Computed values

- (20-1) monoclinic V3S4 surface (C2/m), terminated by S over VS: r2SCAN half the trace of the surface stress tensor (tensile positive) 0.7 N/m
- (010) ZrSi2-type TiGe2 surface, terminated by Ge over Ti: r2SCAN half the trace of the surface stress tensor (tensile positive) 1.9 N/m
- La7GaBi2N2 (I4/mmm), (001) surface, ending in La over Bi: r2SCAN+rVV10 half the trace of the surface stress tensor (tensile positive) 0.3 N/m
- (010) orthorhombic SrAl2Te2Se2 surface (Cccm), terminated by a half-occupied layer of Sr over Te: r2SCAN+rVV10 half the trace of the surface stress tensor (tensile positive) 0.0 N/m
- (01-12) rhombohedral Ba4O3 surface (R-3m), terminated by Ba over a half-occupied layer of O, Ba and O: r2SCAN+rVV10 half the trace of the surface stress tensor (tensile positive) 1.0 N/m
- (100) tetragonal Zr2Ni2In surface (P4/mbm), terminated by Zr over Ni: r2SCAN half the trace of the surface stress tensor (tensile positive) 0.6 N/m
- (001) tetragonal Sr2IrO4 surface (I4/mmm), terminated by O over Sr: r2SCAN half the trace of the surface stress tensor (tensile positive) 1.7 N/m
- (10-1) layered perovskite La2Ti2O7 surface (P21), terminated by O over O: r2SCAN half the trace of the surface stress tensor (tensile positive) 0.3 N/m
- (10-10) hexagonal Co3GaGe2 surface (P6/mmm), terminated by a half-occupied layer of CoGa over Ge: r2SCAN half the trace of the surface stress tensor (tensile positive) 0.8 N/m
- (111) L12 TiPt3 surface (Pm-3m), terminated by TiPt3 over TiPt3: r2SCAN half the trace of the surface stress tensor (tensile positive) 4.0 N/m
- Zr3Al (Pm-3m), (111) surface, ending in Zr3Al over Zr3Al: r2SCAN half the trace of the surface stress tensor (tensile positive) 1.1 N/m
- YMg2Co (P-1), (001) surface, ending in Mg over Mg and Y: r2SCAN half the trace of the surface stress tensor (tensile positive) 0.0 N/m
- (01-12) rhombohedral Cs3(B12H12)Cl surface (R-3m), terminated by a half-occupied layer of Cs2H4 over H: r2SCAN half the trace of the surface stress tensor (tensile positive) 0.0 N/m
- (111) orthorhombic Pr3Tl5 surface (Cmcm), terminated by Tl over Tl and Pr: r2SCAN half the trace of the surface stress tensor (tensile positive) 0.8 N/m
- (110) cubic Nb6InSb surface (Pm-3), terminated by a half-occupied layer of InSb over 2 Nb: r2SCAN half the trace of the surface stress tensor (tensile positive) 2.9 N/m
- monoclinic Mn2VO3(PO4) (Cm), (010) face, terminated by Mn over O: r2SCAN+U half the trace of the surface stress tensor (tensile positive) 0.0 N/m
- Ba2InIrO6 (C2/m), (001) surface, ending in half a plane of In over O: r2SCAN half the trace of the surface stress tensor (tensile positive) 0.3 N/m
- K8Na3Tl13 (R-3m), (0001) surface, ending in half a plane of Na over 3 Tl: r2SCAN half the trace of the surface stress tensor (tensile positive) 0.2 N/m
- (001) orthorhombic Co2Ni surface (Cmcm), terminated by Co2Ni over Co2Ni: r2SCAN half the trace of the surface stress tensor (tensile positive) 2.2 N/m
- (100) tetragonal SmOs4B4 surface (P42/n), terminated by a half-occupied layer of Sm over Os: r2SCAN half the trace of the surface stress tensor (tensile positive) -0.1 N/m
- Heusler Co2MnSb (Fm-3m), (110) surface, ending in Co2MnSb over Co2MnSb: r2SCAN half the trace of the surface stress tensor (tensile positive) 2.3 N/m
- (011) orthorhombic TaPd2 surface (Immm), terminated by Pd over Ta: r2SCAN half the trace of the surface stress tensor (tensile positive) 3.6 N/m
- (01-11) trigonal TiCrAs2 surface (P-3m1), terminated by Cr over 2 As: r2SCAN half the trace of the surface stress tensor (tensile positive) -0.2 N/m
- (0001) rhombohedral Ba2La2CoTe2O12 surface (R-3), terminated by Ba over 3 O: r2SCAN+U half the trace of the surface stress tensor (tensile positive) 0.2 N/m